Calculated properties

Sc3ZnAl (Cmcm, #63) was studied in DFT (r2SCAN), where its average QTAIM charge of Sc equals 1.13 e, its average QTAIM charge of Zn equals -1.38 e and its average QTAIM charge of Al equals -1.74 e. Y4PtTeS2 (P2/m, #10) was studied in DFT (r2SCAN), where its average QTAIM charge of Y equals 1.76 e, its average QTAIM charge of Pt equals -2.28 e, its average QTAIM charge of Te equals -1.47 e and its average QTAIM charge of S equals -1.64 e. Within r2SCAN+rVV10, BaAs3 (P21/c, #14) is found to have an average QTAIM charge of Ba of 1.40 e and an average QTAIM charge of As of -0.47 e. Within DFT (r2SCAN), Ca3PtN (Pnma) is found to have an average QTAIM charge of Ca of 1.36 e, an average QTAIM charge of Pt of -2.06 e and an average QTAIM charge of N of -2.01 e. Chevrel-phase SmMo6Se8 was studied in DFT (r2SCAN), where its average QTAIM charge of Sm equals 1.91 e, its average QTAIM charge of Mo equals 0.82 e and its average QTAIM charge of Se equals -0.85 e. Within DFT (r2SCAN), CuGa (C2/m, #12) is found to have an average QTAIM charge of Cu of -0.20 e and an average QTAIM charge of Ga of 0.20 e. Within DFT (r2SCAN), YbMn2Si2 (I4/mmm) is found to have an average QTAIM charge of Yb of 1.44 e, an average QTAIM charge of Mn of 0.32 e and an average QTAIM charge of Si of -1.04 e. Within DFT (r2SCAN), ZnGaON (P3m1, #156) is found to have an average QTAIM charge of Zn of 1.20 e, an average QTAIM charge of Ga of 1.72 e, an average QTAIM charge of O of -1.31 e and an average QTAIM charge of N of -1.61 e. Within DFT (r2SCAN), SrNi6Sn6 (Immm, #71) is found to have an average QTAIM charge of Sr of 1.22 e, an average QTAIM charge of Ni of -0.30 e and an average QTAIM charge of Sn of 0.09 e. CaPd8 (I4/mmm, #139) was studied in DFT (r2SCAN), where its average QTAIM charge of Ca equals 1.31 e and its average QTAIM charge of Pd equals -0.16 e. K2Li4SbAs (Pmm2, #25) was studied in DFT (r2SCAN), where its average QTAIM charge of K equals 0.74 e, its average QTAIM charge of Li equals 0.85 e, its average QTAIM charge of Sb equals -2.44 e and its average QTAIM charge of As equals -2.46 e. HfTaNi6 (P-6m2, #187) was studied in DFT (r2SCAN), where its average QTAIM charge of Hf equals 1.65 e, its average QTAIM charge of Ta equals 1.36 e and its average QTAIM charge of Ni equals -0.50 e. Within DFT (r2SCAN), ZrAu3Zn2 (P-3m1, #164) is found to have an average QTAIM charge of Zr of 1.80 e, an average QTAIM charge of Au of -0.93 e and an average QTAIM charge of Zn of 0.49 e. Within DFT (r2SCAN), BiRhO3 (C2/m) is found to have an average QTAIM charge of Bi of 1.87 e, an average QTAIM charge of Rh of 1.35 e and an average QTAIM charge of O of -1.07 e. Within r2SCAN+rVV10, Pa2O2SeS2 (R-3m, #166) is found to have an average QTAIM charge of Pa of 2.59 e, an average QTAIM charge of O of -1.20 e, an average QTAIM charge of Se of -0.99 e and an average QTAIM charge of S of -0.90 e. NbVB4 (Immm, #71) was studied in DFT (r2SCAN), where its average QTAIM charge of Nb equals 1.47 e, its average QTAIM charge of V equals 1.28 e and its average QTAIM charge of B equals -0.69 e. Within DFT (r2SCAN), La2Pt4In3Si (P-4m2, #115) is found to have an average QTAIM charge of La of 1.67 e, an average QTAIM charge of Pt of -1.30 e, an average QTAIM charge of In of 0.51 e and an average QTAIM charge of Si of 0.33 e. Within DFT (r2SCAN), Ag2Au8Sb (P4/mmm) is found to have an average QTAIM charge of Ag of 0.30 e, an average QTAIM charge of Au of -0.15 e and an average QTAIM charge of Sb of 0.64 e. BaRhAg2In4 (R-3m, #166) was studied in DFT (r2SCAN), where its average QTAIM charge of Ba equals 1.25 e, its average QTAIM charge of Rh equals -0.82 e, its average QTAIM charge of Ag equals -0.47 e and its average QTAIM charge of In equals 0.13 e. Within DFT (r2SCAN), Cs3Na2LaF9 (P-3m1, #164) is found to have an average QTAIM charge of Cs of 0.92 e, an average QTAIM charge of Na of 0.90 e, an average QTAIM charge of La of 2.29 e and an average QTAIM charge of F of -0.76 e. LaZn5Ga7 (Imm2, #44) was studied in DFT (r2SCAN), where its average QTAIM charge of La equals 1.40 e, its average QTAIM charge of Zn equals -0.04 e and its average QTAIM charge of Ga equals -0.17 e. C12H7Br3O (P-1, #2) was studied in r2SCAN+rVV10, where its average QTAIM charge of C equals 0.07 e, its average QTAIM charge of H equals 0.08 e, its average QTAIM charge of O equals -1.19 e and its average QTAIM charge of Br equals -0.05 e. La11In6Si4 (I4/mmm, #139) was studied in DFT (r2SCAN), where its average QTAIM charge of La equals 1.29 e, its average QTAIM charge of In equals -1.11 e and its average QTAIM charge of Si equals -1.89 e. C26H24CuN6O6 (P-1, #2) was studied in r2SCAN+rVV10, where its average QTAIM charge of N equals -1.32 e, its average QTAIM charge of H equals 0.12 e, its average QTAIM charge of Cu equals 1.16 e, its average QTAIM charge of C equals 0.43 e and its average QTAIM charge of O equals -1.24 e.